the gas-phase reaction AlHF2 → AlHF + F was studied in a collision-limit estimate on PBE0-D3(BJ) (remark: not checked against measurements), where its log10 of an upper bound on the high-pressure rate constant in s⁻¹ at 200 °C equals -52.3, its log10 of an upper bound on the high-pressure rate constant in s⁻¹ at 300 °C equals -40.2 and its log10 of an upper bound on the high-pressure rate constant in s⁻¹ at 400 °C equals -31.7.
Within LAK + Boltzmann transport, hcp Ru(10-10) with one adsorbed C atom per cell (cut with its top layer 0.78 Å above the next, 92 Å² surface cell) (remark: the same calculation in r2SCAN missed its lab check) is found to have a degree of diffuse electron scattering, 1 - p (0 when purely specular) of 0.694, a ⟨Δρ·d⟩ per surface, average over current directions, thick film of 4.69 μΩ cm nm, a surface-scattering contribution to the resistivity–thickness product per surface, thick-film limit, current along [1-210] of 5.78 μΩ cm nm, a surface-scattering contribution to the resistivity–thickness product per surface, thick-film limit, current along [0001] of 3.60 μΩ cm nm, a defect cross-section for diffuse scattering of 21.9 Å² and a Δ(ρd) at 1 defect/nm², relative to the clean surface of 1.48 μΩ cm nm.
Within HSE06 (relaxed in HSE06), the nitrogen-on-oxygen substitutional defect in InGaZnO4 (amorphous, 3 K/ps cooling) (at an O site originally bonded to Ga at 1.84 Å, In at 2.06 Å, In at 2.12 Å, Fermi level at the conduction band minimum, against ½N2 and ½O2) (remark: a learned potential made the glass; not checked against measurements, and a related check on crystals missed; one site in one model) is found to have an energy required to form the defect in charge state +1 of 5.71 eV, an energy required to form the defect in charge state 0 of 4.56 eV and an energy required to form the defect in charge state -1 of 3.65 eV.
An inhibitor layer of ethanol (bound by EtOH → C2H5O* + ½ H2) on pristine W(110) (1.48 nm² cell) was studied in optB88-vdW//r²SCAN+rVV10 (remark: r2SCAN+rVV10 missed its lab check on layers' densities and losses), where its reaction energy per added molecule from 5.4 to 6.1 per nm² equals -0.94 eV, its reaction energy per added molecule from 6.1 to 6.7 per nm² equals -0.96 eV and its reaction energy per added molecule from 6.7 to 7.4 per nm² equals -0.21 eV.
Diffusion of interstitial arsenic in diamond-cubic Ge (path: the lowest for long-range travel, charge +1) was studied in HSE06, where its migration barrier equals 0.21 eV.
Within transition-state theory on ωB97M-V//r²SCAN+rVV10, the reaction N-H* + Hf(OtBu)4 → N-Hf(OtBu)3* + tBuOH (Hf(OtBu)4 = tetrakis(tert-butoxo)hafnium) on a-Si3N4 with an areal density of 4.3 per nm² for NH2 and 4.3 per nm² for NH (2.33 nm² cell, gas at 10 Pa) (remark: r2SCAN+rVV10 missed its lab check on sticking probabilities; its edge-sharing tetrahedra may be unusually reactive; one patch of a glass that a learned potential made; the slab has a lower form) is found to have an Arrhenius activation energy of the surface reaction starting from the adsorbed state at 250 °C of 0.52 eV, a lg(k/s⁻¹) for the reaction starting from the adsorbed state, 250 °C of 8.2, a decadic logarithm of the reverse reaction rate constant, k in s⁻¹, at 250 °C of 8.7 and a log10 of the reaction probability per impingement at T = 250 °C of -0.6.
Within r²SCAN+rVV10, zinc blende GaN with Si on 6.25% of the cation sites and compensating vacancies on 2.08% of the cation sites (stress-free, one quasi-random Ga44Si3N48 cell) (remark: not checked against measurements) is found to have an a of 4.467 Å.
In,Ta-codoped polar orthorhombic Hf0.5Zr0.5O2 (Pca2₁) with 12.5% In and 12.5% Ta on the cation sites (stress-free, one quasi-random Hf12Zr12In4Ta4O64 cell, single domain, axis 1 the long one and 3 along the polarization as counted from fluorite) was studied in LDA (remark: not checked against measurements), where its 33 component of the piezoelectric strain tensor d equals -3.1 pm/V, its 31 component of the piezoelectric strain tensor d equals -3.3 pm/V, its 32 component of the piezoelectric strain tensor d equals -1.5 pm/V, its 15 component of the piezoelectric strain tensor d equals -2.8 pm/V, its 24 component of the piezoelectric strain tensor d equals 7.8 pm/V and its effective piezoelectric coefficient d33,f of a clamped film along c equals -4.68 pm/V.
Ni-site Si at the (110) twin boundary in NiSi (MnP structure type) (substituting on the most compressed Ni site, one antisite atom per 0.68 nm²) was studied in r²SCAN (remark: not checked against measurements), where its segregation energy from substitutional solution in the NiSi bulk (negative when the solute is bound) equals -0.16 eV.
Within PBE0-D3(BJ)//ωB97X-D3(BJ), the gas-phase electron-impact dissociative ionization SnBr2I + e⁻ → I⁺ + SnBr2 + 2e⁻ (remark: not checked against measurements) is found to have a thermodynamic threshold energy at 0 K of 11.36 eV.
gaseous NbF4(NHMe) (name: tetrafluoro(methylamido)niobium) was studied in PBE0-D3(BJ)//ωB97X-D3(BJ) (remark: not checked against measurements; the ion is at best metastable), where its IP_ad equals 9.16 eV.
An O atom (bonded to 1 Ga and 3 Zn; 3.77 Å from the defect) at interstitial H (charge -1; as a hydroxyl; nearest metals Ga at 2.4 Å, Zn at 2.5 Å, Zn at 2.5 Å, Zn at 2.6 Å and Zn at 3.0 Å) in amorphous gallium zinc oxide with an atomic Ga:Zn ratio of 1:5 was studied in HSE06 on r²SCAN geometries (remark: such values missed their lab check; a learned potential made the glass; it may ionize in a larger cell; metals trap two of the electrons, and in HSE06 such forms are almost never as stable as charge +1; includes a lasting rearrangement of the glass), where its ¹⁷O quadrupolar coupling constant C_Q equals 1.83 MHz.
Within r²SCAN+rVV10 on rescaled rev-vdW-DF2 geometries, antimony incorporated at one Al lattice site 2.3 Å beneath the Al-terminated (001) surface of CuAl2 (θ) (remark: the same calculation in rev-vdW-DF2 missed its lab check on pure metals) is found to have an E_form(Sb_Al) with respect to SbH3(g) − 3/2 H2(g) and solid Al of -0.17 eV and an E_segr from a like site at 4.7 Å depth to this site (negative if exothermic) of 0.08 eV.
atomic O adsorbed on Pt(111), with a quarter layer of O in fcc hollows (2×2) (coverage 0.94 per nm²) was studied in RPBE (remark: not checked against measurements), where its ΔE_ads (negative means binding) equals -3.24 eV and its E_ads (vs. ½ O2) equals -0.34 eV.
monoclinic Ru1 Sc2 Si2 in No. 12 (r2SCAN structure, axes b < c < a) was studied in HSE06, where its product of bulk resistivity and electron mean free path ρ_0λ (constant λ, conductivity averaged over directions) equals 49.7 ×10⁻¹⁶ Ω m².
Within collision-limit rate theory on PW6B95-D3(BJ)//ωB97X-D3(BJ), the gas-phase ligand exchange Al(CH3CH(CH3)O)(CH3)2 + AlH3 → AlH(CH3)2 + AlH2(CH3CH(CH3)O) (remark: not checked against measurements; no saddle was found, and the real rate may be far lower; the pair may be trapped as a complex) is found to have an upper bound on log10 k_HPL at 100 °C (k in cm³/molecule/s) of -9.5, an upper bound on log10 k_HPL at 200 °C (k in cm³/molecule/s) of -9.4, an upper bound on log10 k_HPL at 300 °C (k in cm³/molecule/s) of -9.3 and an upper bound on log10 k_HPL at 400 °C (k in cm³/molecule/s) of -9.3.